First-principles data

Calculations on Hf4Ni3Ir [Pmm2] with r²SCAN yield a nearest neighbours (Ni–Ni) of 2.61 Å, a nearest neighbours (Hf–Ni) of 2.62 Å and a nearest neighbours (Hf–Ir) of 2.69 Å.